Computed values

| Formula | Space group | Case | Method | Remark | Formation energy [eV/atom] | observed |
|---|---|---|---|---|---|---|
| orthorhombic Co-Ag-Cu compound CoAg6Cu5 | Immm | - | PBEsol | - | 0.19 | - |
| PtPd3Ni2Si3 | Amm2 | - | LDA | doubtful: it includes the strain energy of another functional's geometry | -0.70 | - |
| NaMgSbCl6 | P312 | - | PBEsol | - | -1.45 | - |
| orthorhombic rubidium mercury aluminum telluride (RbHg2AlTe4) | I222 | - | LDA | - | -0.42 | - |
| tetragonal Hf-Ru-Ni compound Hf3Ru2Ni | I4/mmm | ordering with I4/mmm symmetry, 67% of pairs unlike | r2SCAN | - | -0.66 | - |
| orthorhombic ordered Mg3Si0.5Ge1.5 | Imma | - | r2SCAN | - | -0.13 | - |
| WNi7 | P-6m2 | - | LDA | doubtful: it includes the strain energy of another functional's geometry | -0.05 | - |
| triclinic Cd2Zn4Se3S3 | P1 | - | PET-OMAD-S (machine-learned potential) | - | -0.69 | - |
| trigonal Mg3Hg3S4Te2 | P3m1 | - | MACE-MPA-0 (machine-learned potential) | - | -0.69 | - |
| cubic strontium nickel oxide (Sr3NiO4) | Pm-3m | - | r2SCAN | not the ground state | -2.26 | - |
| monoclinic strontium superoxide | C2/c | - | optB86b-vdW | doubtful: it includes the strain energy of another functional's geometry | -1.29 | - |
| orthorhombic LiAgInTaTe4 | P222 | - | PBEsol | - | -0.14 | - |
| trigonal Nb-Ru-Co compound Nb2Ru7Co | P3m1 | - | r2SCAN | - | 0.08 | - |
| cubic lead chromium rhenium oxide (Pb2CrReO6) | Fm-3m | - | PBEsol | doubtful | -1.50 | - |
| monoclinic SrTa2As2O11 | Cm | - | rSCAN | doubtful: it includes the strain energy of another functional's geometry | -2.47 | - |
| tetragonal ordered In0.6Ga0.4As0.6Sb0.4 | I-4m2 | - | PET-MAD-S 1.6 (machine-learned potential) | - | -0.30 | - |
| BaIrAlO6 | P-31c | - | PBEsol | - | -1.82 | - |
| PbSn2S3 | P-3m1 | - | MACE-MPA-0 (machine-learned potential) | - | -0.45 | - |
| Sr4RhAg3 | R-3m | - | r2SCAN+rVV10 | - | -0.19 | - |
| rhombohedral tantalum tungsten telluride (Ta4WTe10) | R3m | - | PET-OMAD-S (machine-learned potential) | doubtful: it includes the strain energy of another functional's geometry | -0.29 | - |
| trigonal ordered BaI1.5Br0.5 | P-3m1 | - | HSE06 | - | -2.04 | - |
| orthorhombic Ba-Ca-Zn-Bi compound BaCaZnBi2 | Cmc21 | - | optB88-vdW | doubtful: it includes the strain energy of another functional's geometry | -0.79 | - |
| hexagonal KAs4N3O6 | P6/mmm | - | SOGGA | doubtful: it includes the strain energy of another functional's geometry | -0.96 | - |
| tetragonal dichromium nitride | I41/amd | - | HSE06 | doubtful: it includes the strain energy of another functional's geometry | 0.47 | Cr2N (P-31m): formation enthalpy -129 kJ/mol |